Calculated properties

formula, space group, theory, result
AgMgVO₄ (silver magnesium vanadium oxide), "Pnma, no. 62", DFT (r2SCAN), mean Bader charge on silver atoms 0.69 e; mean Bader charge on magnesium atoms 1.78 e; mean Bader charge on vanadium atoms 2.25 e; mean Bader charge on oxygen atoms -1.18 e
Hf3Ta3N, Fd-3m, DFT (r2SCAN), L* 77; a* value 2; CIELAB yellow-blue coordinate b* -1; colour coordinate C* (CIELAB) 2
Pd-Cu-In compound PdCuIn₄, "P4/mmm, no. 123", DFT (r2SCAN), 4d-projected electron count per Pd site in the occupied bands 9.3; E_F-referenced center of mass of the occupied Pd 4d partial DOS -3.48 eV; 3d-projected electron count per Cu site in the occupied bands 9.7; E_F-referenced center of mass of the occupied Cu 3d partial DOS -3.46 eV; 5s-projected electron count per In site in the occupied bands 1.1; E_F-referenced center of mass of the occupied In 5s partial DOS -5.66 eV
Ni-Pt compound NiPt₂, "Pnma, no. 62", DFT (r2SCAN), average Bader volume per Ni atom 10.4 Å³; average Bader volume per Pt atom 16.0 Å³
Ni-Cu-Au-Zn compound Ni₂CuAuZn₄, "R3̄m, no. 166", DFT (r2SCAN), 450 nm reflectance 51 %; 550 nm reflectance 43 %; 633 nm reflectance 57 %; 650 nm reflectance 62 %
RbCuMnBr₆ (rubidium copper manganese bromide), "C2, no. 5", r2SCAN+U+rVV10, computed minimum vertical gap between the valence and conduction bands 0.66 eV
Ti-Ta-Mn compound TiTa₃Mn₄, "P4/mmm, no. 123", DFT (r2SCAN), mean Bader charge on titanium atoms 1.23 e; mean Bader charge on tantalum atoms 0.70 e; mean Bader charge on manganese atoms -0.83 e
KCaLaCl₆ (potassium calcium lanthanum chloride), "P3̄1c, no. 163", hybrid DFT (HSE06), computed VBM–CBM gap 6.6 eV
wolfram (W), -, DFT (r2SCAN), "ε″ (interband, 3 eV) 19; ε″ (interband, 5 eV) 19"
Zr2Rh2Al, Immm, DFT (r2SCAN), modulus of rigidity (G) 42.9 GPa; E 118 GPa; Poisson's ratio σ 0.38; crystal density 7.75 g/cc; bulk modulus −V(∂P/∂V) 162 GPa; Ranganathan–Ostoja-Starzewski anisotropy index 1.8
Sc-Zn-Ga compound ScZn₂Ga, "Cmcm, no. 63", DFT (r2SCAN), "ε″ (interband, 3 eV) 17; ε″ (interband, 5 eV) 9.8"
Y-Zr compound YZr, "Pbcm, no. 57", DFT (r2SCAN), mean Bader charge on yttrium atoms 0.84 e; mean Bader charge on zirconium atoms -0.84 e
tetradymite-type Bi₂Te₂Se, "R3̄m, no. 166", r2SCAN+rVV10, m* of holes parallel to the (001) plane 0.23 m_0; effective mass of holes in the c direction 0.31 m_0
Sc-Pd-Pt compound Sc₄Pd₂Pt₃, "C2/m, no. 12", DFT (r2SCAN), EFG tensor eigenvalue V_zz for Pd -8.26 ×10²¹ V/m²; (V_xx − V_yy)/V_zz at the Pd site 0.73; magnitude of the Pd quadrupole coupling constant 132 MHz; highest Pd NQR frequency 36.5 MHz
Pd8Bi, I4/mmm, DFT (r2SCAN), Fermi-level DOS projected onto Pd 4d orbitals (per eV per Pd atom) 1.04; Fermi-level DOS projected onto Bi 6s orbitals (per eV per Bi atom) 0.11; Fermi-level DOS projected onto Bi 6p orbitals (per eV per Bi atom) 0.20
Y-Zr-Ag compound Y₃ZrAg₂, "P4/mmm, no. 123", DFT (r2SCAN), net spin moment 0.0 μB per atom